Simulation summary

Crystal; Space group; Case; Functional; Remark; Result
Sc₄Si₃GeO₁₄; R-3m; -; HSE06; -; median energy of the optical transitions 11.29 eV
barium cobalt nitride (Ba₂CoN₂); C2/m; (010) facet, slab thickness = 8.4 Å; PBEsol; -; "density of states within about 0.2 eV of the Fermi level 0.620 states/eV per atom; spin polarisation near the Fermi level -26.55 %; largest spin moment on one atom 0.937 μB"
A15 Mo₃Al; -; -; rMS-RPBEl; -; density of states within about 0.4 eV of the Fermi level 0.438 states/eV per atom
LiBa5Nb4O15; R-3m; neutral O vacancy (site 2 of 3), 25-atom cell; r2SCAN; -; "mean outward shift of the defect site's first shell of neighbours 0.168 Å; largest shift of a host atom 0.273 Å"
sodium cadmium tin chloride (Na₂CdSnCl₆); R3; S_Cl defect (site 1 of 2), 1 in every 24 substituted; r2SCAN; -; "calculated widest gap near the Fermi level 1.679 eV; calculated gap between filled and empty levels 0.561 eV"
Mg3H4Si2O9; P31m; sheet, 1 layer; r²SCAN+D3(BJ); doubtful; ionization energy 4.7 eV
Gd2Ti2O7; Fd-3m; Ta substituting for Ti, 1 in 8; PBEsol; -; "lattice constant a 10.17 Å; mean distance from the doped site to its 6 nearest neighbours 1.978 Å; change in volume per atom 1.211 %"
ilmenite cadmium metastannate; R-3; Er_Cd defect, 1 in every 8 substituted; HSE06; -; calculated gap between filled and empty levels 0.000 eV